zirconium(IV) selenide (ZrSe<sub>2</sub>) (No. 129), substitutional Bi on the Se site (8-fold site), 1 out of 16; r2SCAN; substitution energy: 2.8 eV
anticotunnite dimagnesium silicide, substitutional Sn on the Mg site (12-fold site), 1 out of 16; r²SCAN+SOC (remark: doubtful: it includes the strain energy of another functional's geometry); substitution energy: 1.0 eV
Al<sub>5</sub>W (No. 182), substitutional Ba on the W site, 1 out of 8; MACE-MPA-0 (machine-learned potential); substitution energy: 4.4 eV
SnGaAg<sub>6</sub> (No. 123), substitutional Pd on the Ag site (next to 8 Ag and 4 Ga), 1 out of 24; r²SCAN+rVV10 (remark: doubtful: it includes the strain energy of another functional's geometry); substitution energy: -0.7 eV
TlAuS<sub>2</sub> (No. 127), substitutional Co on the Au site, 1 out of 8; r2SCAN; substitution energy: -0.3 eV
TiNi2Al (P63/mmc), Zn substituting for Al, 1 in 8; HSE06; substitution energy: 1.3 eV
Ta2Fe3Ga (P63/mmc), Hg substituting for Ga, 1 in 6; HSE06 (remark: doubtful: it includes the strain energy of another functional's geometry); substitution energy: 2.1 eV
zircon-type gadolinium orthovanadate, substitutional Ba on the Gd site, 1 out of 6; BEEF-vdW (remark: doubtful: it includes the strain energy of another functional's geometry); substitution energy: 4.7 eV
stannite CZGeS, substitutional Re on the Zn site, 1 out of 5; PBEsol; substitution energy: 3.4 eV
rutile vanadium(IV) oxide (No. 136), substitutional S on the O site, 1 out of 16; PBEsol; substitution energy: 3.9 eV
TeSe<sub>2</sub> (No. 5), substitutional Sb on the Te site, 1 out of 8; rVV10; substitution energy: -0.2 eV
B2 rhodium aluminide (No. 221), substitutional Li on the Rh site, 1 out of 32; PET-OMAD-S (machine-learned potential); substitution energy: 1.6 eV